MACE-MPA-0 (machine-learned potential) run on TiCoPtAl (Pmmm), biaxially strained by -2.4% in the (001) plane finished: energy relative to the unstrained cell = 13.93 meV/atom, mean in-plane stress, positive in tension = -7.081 GPa
MACE-MPA-0 (machine-learned potential) run on Zn₂SnHfO₆ (R3) finished: lowest optical phonon at the zone centre (negative if imaginary) = 37.57 cm⁻¹